Computed values

r²SCAN run on NdMg₁₂ (321) (I4/mmm) finished: surface energy per unit area = 0.88 J m-2
r²SCAN run on Mg₂GaPN₄ (230) (Pmn2₁) finished: surface energy per unit area = 1.58 J m-2
r²SCAN run on ordered Mg₀.₂Hg₀.₈Te (210) (I-4) finished: surface energy per unit area = 0.19 J m-2
r²SCAN run on Ga₂SiSe (100) (Pna2₁) finished: surface energy per unit area = 0.65 J m-2
r²SCAN run on CrSi2-type tantalum digermanide (10-11) finished: surface energy per unit area = 1.44 J m-2
r2SCAN+rVV10 run on Pb₅Bi₄ (010) (C2/m) finished: surface energy per unit area = 0.44 J m-2
r²SCAN run on RuIr₃ (111) (I4/mmm) finished: surface energy per unit area = 2.96 J m-2
r2SCAN+rVV10 run on BiIn₂Te₃ (103) (Immm) finished: surface energy per unit area = 0.36 J m-2